DFT results

PBEsol gives HfN3Zr2 (No. 164) a ΔE_f of -2.0 eV/atom.
r²SCAN predicts that the V_{Cd}⁰ defect (next to 1 S and 3 Te) in ordered CdS0.5Te0.5 (No. 160) (28-atom cell) (remark: doubtful) has a net spin magnetisation per cell of 0.500 μB and a maximum site-projected spin moment of 0.079 μB.